compound	symmetry	case	method	remark	result
Ga1 N1	-	iron-fluorine pair (FeGa–FN), charge +1, spin 2, about Cs symmetry, nucleus: Fe with 3 N at 1.94 to 1.95 Å, part of the defect and with the most spin	HSE06 hybrid DFT	transition-metal guests' couplings missed their lab check; the orbital term is left out, and may be large	A<sub>iso</sub>(⁵⁷Fe) -16.8 MHz; axial component T of the ⁵⁷Fe hyperfine tensor (A∥ = a<sub>iso</sub> + 2T) -5.11 MHz
hexagonal La2O3	P-3m1	Zn on La's site, charge 0, spin 1/2, about Cs symmetry, nucleus: O with 4 La at 2.38 to 2.46 Å, 2.97 Å from the atom with the most spin, mean of 2 alike	PBEsol on HSE06 geometries	a lower, rearranged state exists	¹⁷O Fermi contact term -1.90 MHz; uniaxial hyperfine constant b of the oxygen-17 nucleus (A∥ = a + 2b) -6.70 MHz; ¹⁷O C<sub>Q</sub> -0.98 MHz; site spin magnetisation (Voronoi-cell integration) 0.043 electrons
the gas-phase dissociative electron attachment e⁻ + ZrCp(NH2)2 → Zr(NH2)2 + Cp⁻	-	-	CCSD(T)//ωB97X-D3(BJ)	not checked against measurements; a ground state's spin is unsure	thermochemical threshold at 0 K 2.88 eV
Ru1 Si1	Pm-3m	silicon-site tantalum (TaSi), rich limits set by the pure elements or spontaneous vacancies, ignoring other compounds	optB86b-vdW on r2SCAN geometries	not checked against measurements; may not be converged with the cell's size	heat of solution of bulk tantalum at the Ru-rich limit 0.26 eV; heat of solution of bulk tantalum at the Si-rich limit 0.86 eV
the reaction Ru(CH2CHCHCH2)(PhEt)* → Ru(cyclo[C(CH2CH2)CHCHCHCHCH])(CH2CHCHCH2)* + H* on Ru(10-15) precovered with 5.9 O per nm²	-	1.69 nm² cell, PhEt: ethylbenzene	optB88-vdW//rev-vdW-DF2	the same calculation in rev-vdW-DF2 missed its lab check on clean surfaces' barriers; the layer rearranges into a higher form than its reference, and a lower one may exist; the search may have missed a lower arrangement of the layer; it binds differently on the clean surface	difference in gas-referenced transition-state energy between the covered and clean surfaces (covered − clean) 1.21 eV
N interstitial near the amorphous Al<sub>2</sub>O<sub>3</sub>/amorphous InGa<sub>3</sub>Zn<sub>2</sub>O<sub>8</sub> interface	-	0.7 Å into the amorphous InGa3Zn2O8 from interface 2, bonded to 1 In + 2 O at charge +3, bonded to 1 Ga + 1 O + 2 Zn at charge -1	HSE06 hybrid DFT	one site in one model; the glass itself may hold the carrier; includes a wider rearrangement of the stack; this method missed its lab check; includes rebonding	ε<sub>vert</sub>(+1→+2) − E<sub>VBM</sub>(a-InGa<sub>3</sub>Zn<sub>2</sub>O<sub>8</sub>) 0.38 eV; Franck-Condon relaxation energy in charge state +2 after the vertical transition from +1 1.83 eV; 1D configuration coordinate offset ΔQ, charge states +2/+1 6.1 amu^½ Å
hydrogen-covered germanium (001) 2×1 surface	-	reaction Si3H8(g) + H* → Si2H5* + SiH4(g) (exchange with a surface group; the molecule's Si atom gives one of its own H atoms to the leaving group, and takes the surface's) at a surface Ge atom, 2.56 nm² cell	r2SCAN+rVV10	not checked against measurements	E<sub>ads</sub> of the unreacted molecule (negative = bound) -0.45 eV; energy of reaction between isolated reactants and isolated products -0.52 eV; reaction energy from separated reactants to adsorbed products, before desorption -0.69 eV; desorption energy of the gaseous product 0.18 eV
gallium zinc oxide (amorphous, 2 Ga per 1 Zn)	-	O atom (bonded to 2 Ga and 1 Zn at 1.87 to 2.00 Å), defect-free, quenched sample 5	r2SCAN meta-GGA	such values missed their lab check; a learned potential made the glass	¹⁷O quadrupolar coupling constant C_Q 2.81 MHz; electric field gradient asymmetry parameter 0.23
a shorted capacitor of wurtzite AlN (0001) between Cr(111) electrodes	-	8 cation planes thick, bcc Cr strained to fit the film, abrupt single-domain model	PBEsol with a finer k-mesh on r2SCAN+rVV10 geometries	the same calculation in HSE06 missed its lab check; an electrode reconstructed	Schottky barrier for electrons Φ<sub>Bn</sub> (P away from the contact) 1.78 eV; electron barrier height for polarization directed toward the interface 2.18 eV; hole barrier height for polarization directed away from the interface 2.45 eV; p-type SBH (polarization into the interface) 2.06 eV
AlH(CH<sub>3</sub>)F* dissociation to Al(CH<sub>3</sub>)F* + H* on the RuAl(110) surface exposing both Al and Ru	-	-	harmonic transition-state theory on rev-vdW-DF2	this method missed its lab check on barriers	log10 of the forward rate constant in s⁻¹ at 200 °C 12.0; log10 of the forward rate constant in s⁻¹ at 300 °C 12.2; log10 of the forward rate constant in s⁻¹ at 400 °C 12.4; 300 °C reverse rate constant per site at unit coverages, log10(k/s⁻¹) 13.1; log10 of the reactive sticking probability at 300 °C 0.0
Mo–O bond cleavage in MoO<sub>2</sub>(OH)-OMoO<sub>2</sub>OH (a cluster model of MoO<sub>3</sub>) by HF<sub>2</sub>⁻ in aqueous solution	-	4 further explicit waters, etchant at 1 mol/L, an alternative to the lowest path found, a path on which the metal first binds the new group	ωB97M-V/C-PCM//B3LYP-D4	this method missed its lab check; the metal has fewer neighbors than in many solids, so may react far more easily than its film; the metal may hold too few waters; ωB97M-V's barriers on metals are below measured ones; forms with a further bridge, which can be much lower, were left out	ΔG‡(25 °C, largest rise from reactants or any earlier minimum) 40.5 kJ mol⁻¹
α-cristobalite SiO2(101) with 4.9 single silanols per nm²	-	band of the bend of OH bonded to Si (mixed with the Si-O stretch of OH bonded to Si; the higher in wavenumber of 2 such; one mode per cell) at the reacting site after the step La-O-H* + HfCl4 → La-O-HfCl3* + HCl (earlier: LaCp3 binds at O-H and loses Cp as CpH, then H2O replaces the grafted group's Cp with OH, releasing CpH (twice)), 1.6 nm² cell	r2SCAN+rVV10	not checked against measurements; the product may have lower forms	I<sub>IR</sub> per cell (E ⊥ surface) 2.9 km/mol
antipolar Pbca Hf<sub>0.5</sub>Zr<sub>0.5</sub>O<sub>2</sub> (001) slab in vacuum (6 cation layers)	-	indexed on a 10.0 × 5.2 × 5.1 Å cell, Hf and Zr in alternate planes, bare, doped with 1 Ge for Hf per 53 Å² cell, dopants in the middle layers	PBEsol on r2SCAN+rVV10 geometries	not checked against measurements	Ge dopant formation energy with rutile GeO<sub>2</sub> as source and monoclinic HfO<sub>2</sub> as sink 0.939 eV per Ge; magnitude of the doping-induced change in the vacuum-level step 0.10 eV
the gas-phase reaction YCp2Br → YCp2 + Br	-	-	a collision-limit estimate on ωB97M-V//PBE0-D3(BJ)	not checked against measurements	upper-bound log10 k(p→∞) at 200 °C, with k in s⁻¹ -35.9; upper-bound log10 k(p→∞) at 300 °C, with k in s⁻¹ -26.7; upper-bound log10 k(p→∞) at 400 °C, with k in s⁻¹ -20.3
nonpolar o-phase (Pbcn) ZrO<sub>2</sub> (111) film with 5 layers of metal ions and vacuum on both sides	-	indexed on a 5.0 × 5.6 × 5.2 Å cell, with 2 H2O taken up on each face per 48 Å² cell	r2SCAN on r2SCAN+rVV10 geometries	the same calculation in r2SCAN+rVV10 missed its lab check; the Pbcn crystal isn't quite a minimum; the bare film is only metastable; it may have no barrier to the lower form; only metastable	E<sub>ads</sub> per H<sub>2</sub>O on the clean slab (negative if exothermic) -1.645 eV
bare Pd(111) slab	-	C atom (in C2H5; bonded to 2 H and C, and to Pd of the surface; one of 2 alike) of reacted AlEt3 (split into C2H5Al (on Pd) and 2 × C2H5 (on Pd)), coverage 0.95 per nm²	PBEsol ΔSCF on r2SCAN+rVV10 geometries	its lab check passed, but had no case like this; other products may be lower	C 1s core-level binding energy relative to E<sub>F</sub> (calibrated against one experimental peak) 283.29 eV
β-Si<sub>3</sub>N<sub>4</sub>(0001) (6.0 OH nm⁻², 6.0 NH nm⁻²) covered with 5.3 nm⁻² of adsorbed HF	-	1.50 nm² cell	r2SCAN+rVV10	a rebuilt layer, which a real surface needn't reach; the starting surface has a lower form	q_F from Bader charge analysis, averaged over added F with 1 Si in the first coordination shell -0.88 e; mean F-Si bond length for added fluorine bonded to 1 Si 1.594 Å
non-crystalline In–Ga–Zn oxide with [In]:[Ga]:[Zn] = 1:1:4	-	Ga atom (with a share of the trapped electrons; neighbours O at 1.88, 1.90 and 1.92 Å; nearest metal In at 2.58 Å; 1.55 Å from the defect) at an O vacancy with one H 4.2 Å away (charge -1; as H on metal; the missing O was bonded to 1 In and 3 Zn; the metals nearest to the vacant site are Ga at 1.5 Å, In at 1.8 Å, Zn at 2.5 Å, Zn at 2.6 Å and Zn at 3.3 Å)	r2SCAN ΔSCF	not checked against measurements; a learned potential made the glass; metals trap two of the electrons, and in HSE06 such forms are almost never as stable as charge +1; without the cell's charged background, about 0.2 eV higher per unit of positive charge	Ga 2p BE shift vs. mean Ga BE of the defect-free film -0.28 eV
amorphous In-Ga-Zn oxide (In:Ga:Zn = 3:2:1)	-	Zn atom (bonded to 4 O; 3.29 Å from the defect) at an O vacancy holding one H (charge +1; as H on metal; the missing O was bonded to 1 In, 2 Ga and 1 Zn; nearest metals Ga at 1.8 Å, In at 2.0 Å, Ga at 2.6 Å, Zn at 3.1 Å and Ga at 3.2 Å)	LAK on r2SCAN geometries	such values missed their lab check; a learned potential made the glass	zinc-67 quadrupolar coupling C_Q 27.0 MHz
one Pb atom on free-standing 1H-MoS<sub>2</sub> single layer with one column of S (upper and lower) substituted by O	-	-	rev-vdW-DF2 on r2SCAN+rVV10 geometries	the same calculation in r2SCAN+rVV10 missed its lab check	E<sub>b</sub> at the lowest-energy site, relative to the free atom (positive = bound) 1.36 eV; ΔE<sub>TS</sub> for atom permeation, referenced to the gas-phase atom 5.53 eV; energy of the most strongly bound site measured from the adatom state on the pristine sheet -0.20 eV; E<sub>TS</sub> for penetration vs. adatom on the pristine sheet 6.69 eV
amorphous In-Ga-Zn oxide (In:Ga:Zn = 1:2:1)	-	O atom (neighbours Zn at 1.95 Å (which has 4 O), Ga at 1.95 Å (5 O), Ga at 2.02 Å (5 O), Zn at 2.03 Å (4 O)), defect-free, quenched sample 8	HSE06 ΔSCF on r2SCAN geometries	not checked against measurements; a learned potential made the glass	O 1s BE shift vs. mean O BE of the defect-free film 0.76 eV
gaseous Fe(CO)3(N2)	-	name: tricarbonyl(dinitrogen)iron	G0W0@ωB97X-D3(BJ)//ωB97X-D3(BJ)	not checked against measurements	BE of occupied level 13 (levels counted from the highest, degeneracies grouped) 18.6 eV; BE of occupied level 14 (levels counted from the highest, degeneracies grouped) 19.0 eV; BE of occupied level 15 (levels counted from the highest, degeneracies grouped) 20.5 eV; BE of occupied level 16 (levels counted from the highest, degeneracies grouped) 34.6 eV; BE of occupied level 17 (levels counted from the highest, degeneracies grouped) 35.6 eV
rutile SnO<sub>2</sub>	P4<sub>2</sub>/mnm	tin-site indium (InSn), charge 0, spin 1/2, about Cs symmetry, nucleus: In with 6 O at 2.09 to 2.29 Å, part of the defect, 2.29 Å from the atom with the most spin	HSE06 hybrid DFT	the isotropic part lacks core polarization	smallest-magnitude principal value of the ¹¹⁵In hyperfine tensor -40.5 MHz; intermediate-magnitude principal value of the ¹¹⁵In hyperfine tensor -42.1 MHz; A(¹¹⁵In) principal value (largest in magnitude) -46.1 MHz
interstitial hydrogen in amorphous aluminum tin zinc oxide (Al:Sn:Zn = 1:2:4)	-	mean over sites	HSE06 (relaxed in HSE06)	a learned potential made the glass; not checked against measurements; leaves out levels buried in the valence band, so may be too shallow; some of its traps are shallow in r2SCAN, and may ionise in a larger cell	KS defect level (filled) relative to CBM, q = -1, hydroxyl configuration beside two trapped electrons -1.41 eV